Computed values

At the r2SCAN+rVV10 level, HfI4 [C2/c] shows a density of 5.65 g/cm³, an energy above competing phases of -224 meV/atom and a cohesive energy of 3.52 eV/atom. In experiments on HfI4 (C2/c), the density is 5.6 g/cm³ and the cohesive energy is 3.18 eV per atom (heats of formation).